{"compound": "amorphous InGaZnO4 generated with a cooling rate of 270 K/ps", "system": "O atom (bonded to 3 In; 2.83 Å from the defect) at an O vacancy (charge +2; the missing O was bonded to 3 In and 1 Ga; nearest metals In at 2.2 Å, In at 2.3 Å, Ga at 2.3 Å, In at 2.7 Å and In at 3.4 Å)", "method": "DFT-r2SCAN", "remark": "such values missed their lab check; a learned potential made the glass; the structure isn't a minimum in HSE06", "¹⁷O C_Q [MHz]": 3.77, "asymmetry ηQ of the quadrupole coupling tensor": 0.42}